Computed values

zinc-blende InP in F-43m, Pd on In's site, net spin 3 μB at charge 0 and 2 μB at charge -1; r2SCAN + one-dimensional multiphonon theory with HSE06 coupling (remark: the spin is unsure; from an extrapolated curve; other routes probably dominate; such values missed their lab check badly, and real capture can be far faster); direct multiphonon capture cross-section at 300 K (electron capture at charge 0): 7.8e-20 cm²; direct multiphonon capture cross-section at 300 K (hole capture at charge -1): 2.1e-17 cm²
H3O⁺-assisted cleavage of the Si–N bond of Si(NHSiH3)2(NH2)-NHSiH3 (a Si3N4 model cluster) by H3PO4 in water, extra explicit H2O: 3, etchant: 1 mol/L, preassociated, mechanism: associative; ωB97M-V/SMD//B3LYP-D4 (remark: this method missed its lab check; ωB97M-V's Si-N barriers are far below those from measured etch rates); Gibbs energy barrier at 25 °C (largest rise from the reactants or any minimum reached first): 39.5 kJ/mol; log10 of the Eyring rate per bond in s⁻¹ (25 °C, 1 mol/L of preassociated etchant): 5.9
Ga dangling bond with three N back-bonds plus an added H atom near the interface between Si3N4 and the polar faces of Al0.25Ga0.75N, within Al0.25Ga0.75N at 0.6 Å from interface 1, formed by Si3N4 and the metal-polar (0001) surface of Al0.25Ga0.75N; HISS (remark: one site in one model; a lower structure may be missing; not checked against measurements); passivation reaction energy (negative if exothermic) exchanging atoms with H2 molecules (Fermi level at mid-gap of Al0.25Ga0.75N): -0.24 eV
Al impurity at the Σ19 (331)/[1-10] symmetric tilt boundary of fcc Cu, sitting substitutionally on Cu positions, solute excess counted as 0.9 solute atoms per nm²; DFT (r2SCAN); shortest Al-Cu distance: 2.54 Å; Bader charge of the Al solute: 1.60 e; expansion normal to the boundary, relative to the clean one: 0.02 Å
free-standing θ-Al2O3(100) slab (C2/m) with 6 cation layers, 1 O removed per face with 2 Cl added for each, per 33 Å² cell, 2×1 periodicity, orientation indexed to a = 11.8 Å, b = 2.9 Å, c = 5.6 Å; one-shot HSE06 on r2SCAN+rVV10 orbitals and geometries (remark: this method missed its lab check; the k-mesh can miss a band edge); ionisation energy (from the bulk band edge, mean of both faces): 10.43 eV
Cl-covered Si0.5Ge0.5(100) surface (2×1, 1 Cl on each dimer atom), etch step (*Si)GeCl3 + Cl2(g) → *SiCl + GeCl4(g) (Cl2 breaking the last Ge-Si back bond; once the site has reacted with 2 Cl2), at the Ge that starts bonded to Cl at 2.18, Cl at 2.18, Cl at 2.19, Cl at 2.77 and Si at 2.53 Å, whose 2.53 Å bond breaks, 1.22 nm² cell; r2SCAN+rVV10 (remark: includes the strain of a crowded layer; may include the relief of strain in an etched pit; one random arrangement of the alloy); change in the cell's outward dipole (after the step, with any gaseous product gone, from the surface before the step): 0.16 e Å
incoming O atom adsorbed on Rh(111) with 6.0 P per nm² already on the surface, in-plane cell area 1.01 nm²; rev-vdW-DF2 (remark: this method missed its lab check on clean surfaces); formation energy (against H2O(g) and H2(g)): -0.01 eV; change in adsorption energy from the clean surface (positive if weaker): -0.22 eV
O vacancy near the interface of SiO2 on polar Al0.25Ga0.75N surfaces, 1.0 Å inside a-SiO2, from interface 1, the metal face (0001) of Al0.25Ga0.75N against SiO2; hybrid DFT (HSE06) (remark: one site in one model; includes a wider rearrangement of the stack; this method missed its lab check); transition level above valence band of Al0.25Ga0.75N (+2/0): 2.25 eV
Te at the coincidence interface of Cu(111) with Ru(0001), one solute atom per 0.72 nm², matched at 13:12 surface cells, rotated by 16.1°, Ru strained by -2.7% and -2.7%; DFT (r2SCAN) (remark: this method missed its lab check; an idealized interface, with no sites tried inside the Ru; the conductor would break within itself first); Rice-Wang change in the work of separation per solute atom (negative if embrittling) (solute on the Cu fracture surface): -2.33 eV; change in the work of separation per area (solute on the Cu fracture surface): -0.52 J/m²
reaction 3 HfN(s) + NH3(g) → Hf3N4(s) + 3/2 H2(g); RPBE//rev-vdW-DF2 (remark: not checked against measurements); electronic reaction energy: 0.44 eV; reaction free energy with each gas at 1 bar (200 °C): 0.06 eV; reaction free energy with each gas at 1 bar (300 °C): 0.04 eV; reaction free energy with each gas at 1 bar (400 °C): 0.02 eV
amorphous form of Ga2O3, O atom (bonded to 3 Ga; 3.71 Å from the defect) at interstitial H (charge -1; as a hydroxyl; nearest metals Ga at 2.4 Å, Ga at 2.4 Å, Ga at 2.6 Å, Ga at 2.6 Å and Ga at 2.6 Å); HSE06 on r2SCAN geometries (remark: such values missed their lab check; a learned potential made the glass; metals trap two of the electrons; includes a lasting rearrangement of the glass); quadrupole coupling C_Q of ¹⁷O: 5.61 MHz
rutile SnO2 in P42/mnm, Hg on Sn's site, charge 0, spin 1, about D2h symmetry, nucleus: O with 3 Sn at 2.06 to 2.07 Å, 4.68 Å from the atom with the most spin, mean of 2 alike; r2SCAN on HSE06 geometries (remark: in a test radical the isotropic part was over 25% off the all-electron value); isotropic ¹⁷O hyperfine coupling a: -6.04 MHz; axial ¹⁷O hyperfine coupling b (A∥ = a + 2b): -2.58 MHz
OH-terminated α-cristobalite SiO2(101) with 4.9 OH nm⁻² as single silanols, reaction O-Zr(C5H5)(NMe2)2* + OH → O-Zr(C5H5)(NMe2)(NMeCH2)* + H2O (hydrogen abstraction by a radical; following O-H* + ZrCp(NMe2)3 → O-Zr(C5H5)(NMe2)2* + HNMe2; the grafted Zr is bonded to one O of the surface), in-plane supercell area of 1.63 nm²; HSE06-D3(BJ)//r2SCAN+rVV10; calculated gap of the thin slab with its surface states (before the step): 4.97 eV; highest occupied level of the slab (before the step, relative to vacuum): -5.95 eV; lowest unoccupied level of the slab (before the step, relative to vacuum): -0.98 eV; calculated gap of the thin slab with its surface states (after the step, with any gaseous product gone): 2.13 eV; highest occupied level of the slab (after the step, with any gaseous product gone, relative to vacuum): -4.02 eV; lowest unoccupied level of the slab (after the step, with any gaseous product gone, relative to vacuum): -1.89 eV
hexagonal La2O3 in P-3m1, vanadium (V, which isn't a vacancy) on La's site, charge +1, spin 1/2, about Cs symmetry, nucleus: V with 4 O at 1.77 to 1.86 Å, part of the defect and with the most spin; PBEsol on HSE06 geometries (remark: transition-metal guests' couplings missed their lab check; the orbital term is left out, and may be large); isotropic ⁵¹V hyperfine coupling a: -95.3 MHz; axial ⁵¹V hyperfine coupling b (A∥ = a + 2b): -95.6 MHz
the reaction RhCl(CO)2* → Rh(CO)2* + Cl* on Al/Rh-terminated RhAl(110) precovered with 5.9 Cl per nm², 1.01 nm² cell; rev-vdW-DF2 (remark: this method missed its lab check on clean surfaces' barriers; the saddle has no imaginary mode on a rigid slab; the top lies below the separated reactants or products); energy of the transition state relative to the gas-phase reactant: -2.15 eV
amorphous ternary oxide containing indium and zinc in a mole ratio of 1 to 5, O atom (bonded to 4 Zn at 1.86 to 2.06 Å), pristine, quenched model 5; HSE06 on r2SCAN geometries (remark: such values missed their lab check; a learned potential made the glass; the sign means little, as η is near 1); quadrupole coupling C_Q of ¹⁷O: -1.89 MHz
In-Ga-Zn oxide (amorphous, 2:3:1 metal atomic ratio), O atom (bonded to 1 In, 1 Ga and 1 Zn; 2.88 Å from the defect) at an O vacancy holding two H (charge +2; as one H on metal and a hydroxyl; the missing O was bonded to 1 In and 2 Ga; nearest metals Ga at 1.9 Å, In at 2.1 Å, Ga at 2.5 Å, In at 3.1 Å and Ga at 3.5 Å); DFT (r2SCAN) (remark: such values missed their lab check; a learned potential made the glass); quadrupole coupling C_Q of ¹⁷O: 4.40 MHz; field-gradient asymmetry η: 0.19
reaction Si3H8* → SiH3SiH2* + SiH3* on Si-terminated PtSi(011) (axes b < a < c) precovered with 4.4 PF3 per nm², in-plane cell area 1.58 nm²; optB88-vdW//rev-vdW-DF2 (remark: the same calculation in rev-vdW-DF2 missed its lab check on clean surfaces' barriers; the layer has a lower arrangement that the search missed; the layer rearranges into a lower form than its reference; the search may have missed a lower arrangement of the layer; only an estimate, as no saddle converged); energy of the transition state relative to the gas-phase reactant: -0.78 eV; energy of the transition state less that on the clean surface, both relative to the gas: -0.87 eV
monoclinic (P21/c) Hf0.75Zr0.25O2 with Ca on 6.25% of the cation sites and compensating vacancies on 3.12% of the O sites, stress-free, one quasi-random Hf23Zr7Ca2O62 cell; DFT (PBEsol) (remark: not checked against measurements); energy relative to the polar Pca21 phase: -45.0 meV per formula unit
(001)-oriented polar orthorhombic Hf0.5Zr0.5O2 (space group Pca2_1) between short-circuited oxygen-terminated RuO2(100) electrodes, 8 cation planes thick, ordered alloy, rutile RuO2 strained to fit the film, abrupt single-domain model, polarization counted from cubic fluorite, with 1 O removed for each outermost cation at its top interface, polarized away from the top interface; r2SCAN+rVV10 (remark: not checked against measurements; an electrode reconstructed; sensitive to spin); electric displacement field in the film's middle: 50.1 μC/cm²
In2O3 (Ia-3) with Nb on 3.12% of the In sites (9.5×10²⁰ cm⁻³), periodic array of neutral dopants, site beside 6 O, at the undoped r2SCAN lattice, site symmetry 2, no spin-orbit coupling; HSE06 on r2SCAN geometries (remark: not checked against measurements; another form is close in energy, and other methods may prefer it); Fermi level above the conduction band edge (undoped host with as many electrons in rigid bands): 1.708 eV; density of states at the Fermi level (undoped host with as many electrons in rigid bands): 2.3e+21 per eV per cm³
monoclinic HfO2 in P21/c, F on O's site next to In on Hf's site, on the O site with 3 Hf neighbours at a mean 2.08 Å, net spin 1 μB at charge -1 and 0 μB at charge -2; HISS (remark: one charge is never the lowest (negative U); it has rearranged away from the named sites; such values missed their lab check); relaxation energy (charge -1, from the geometry of charge -2): 2.39 eV
shorted capacitor of polar (Pca21) Hf0.5Zr0.5O2 (001) on Ti-ended TiN(111) and under Nb-ended NbN(111), 8 cation planes thick, ordered alloy, rock-salt TiN and rock-salt NbN strained to fit the film, abrupt single-domain model, polarization counted from cubic fluorite, polarized away from the top interface; PBEsol on r2SCAN+rVV10 geometries (remark: not checked against measurements; an electrode reconstructed; the film became distorted at an interface); out-of-plane electric field in the film (negative if it opposes the polarization): -2.9 MV/cm
(Nd, Al) co-substituted perovskite CaTiO3 (4 Nd on Ca sites and 4 Al on Ti sites per 8 formula units), single quasirandom supercell with P1 symmetry at zero stress, pseudocubic axes a, b, c from shortest to longest; r2SCAN+rVV10 (remark: not checked against measurements; the perovskite cell's tilts and polarity may come from its cation order; the cell is polar, so this may be a frozen ferroelectric's response; includes local shifts around the defects); ionic polarization from formal charges: 2.0 μC/cm²
gallium mononitride, complex of an As atom occupying a N lattice site and a B atom occupying a Ga lattice site, charge +2, C1 symmetry, local vibrational mode: the 5th highest of 8, mainly a stretch of As-B, in a phonon gap; DFT (r2SCAN) (remark: its lab check passed, but had no case like this); harmonic wavenumber: 467 cm-1; harmonic wavenumber (¹⁰B in place of ¹¹B at the defect's B): 473 cm-1; harmonic wavenumber (¹⁵N in place of ¹⁴N at an N 1.54 Å from the defect's B): 461 cm-1
BN in F-43m, Si on B's site next to a vacancy of N, charge -1, spin 1/2, about C1 symmetry, nucleus: B with 4 N at 1.55 to 1.57 Å, 2.48 Å from the atom with the most spin; PBEsol on HSE06 geometries; isotropic ¹¹B hyperfine coupling a: 12.6 MHz; axial ¹¹B hyperfine coupling b (A∥ = a + 2b): 1.90 MHz; quadrupole coupling eQVzz/h of ¹¹B: -0.13 MHz; net spin on the atom (in its Voronoi cell): 0.016 electrons
gaseous GaHFCl, name: chlorofluorohydridogallium; G0W0@ωB97X-D3(BJ)//ωB97X-D3(BJ); binding energy of occupied level 1 (counted from the highest, with levels of like energy grouped): 12.2 eV
adsorbate-free Mo (110) facet, O atom (bonded to H and P; one of 2 alike) of intact adsorbed BuPO3H2, adsorbed at a surface density of 0.65 × 10¹⁴ per cm²; PBEsol ΔSCF on r2SCAN+rVV10 geometries (remark: not checked against measurements); core-level O 1s binding-energy shift (relative to O bonded to H and P in gaseous BuPO3H2, after adding the adsorbate-free surface's work function): -1.52 eV
La-doped monoclinic HfO2 (P21/c) with La on 12.5% of cation sites and charge-compensating vacancies on 3.12% of O sites, ε_xx = ε_yy = 0% referred to the polar phase's (001) plane, this phase's own lowest-energy orientation, one SQS realization, Hf28La4O62; DFT (LDA) (remark: not checked against measurements); energy relative to the polar Pca21 film: 3.3 meV per formula unit
Si–H bond-breaking reaction of the model silicon cluster Si(SiH3)3-H with OH⁻ in water, no extra explicit waters, [etchant] = 1 mol/L, by an associative mechanism; ωB97M-V/C-PCM//B3LYP-D4 (remark: this method missed its lab check; no saddle was found, so a constrained structure stands in for it; with so few waters the separated reactants lie too high, so the etchant seems too reactive); Gibbs energy of the first transition state relative to the separated reactants (Si-O forms, 25 °C): 25.2 kJ/mol
the reactant complex of the gas-phase reaction Ru(cymene) + C6H5OH → RuH(OC6H5)(cymene), triplet; second reactant: a molecular model of a phenolic hydroxyl; surface modeled: an oxidised carbon mask, or a resist; cymene: p-cymene; r2SCAN-D4//ωB97X-D3(BJ) (ωB97X-V for some structures) (remark: not checked against measurements); enthalpy at 298 K relative to the separated reactants: -140.7 kJ/mol
V_N + F near the Si3N4/Si(001) interface, 2.1 angstroms inside the Si3N4 (amorphous) from interface 1; DFT (r2SCAN) (remark: one site in one model; includes a wider rearrangement of the stack; the defect moves or rebonds away from this site; not checked against measurements); passivation reaction energy (negative if exothermic) exchanging atoms with F2 molecules (Fermi level at mid-gap of Si): -6.95 eV; passivation reaction energy (negative if exothermic) from HF, releasing 1/2 H2 (Fermi level at mid-gap of Si): -4.13 eV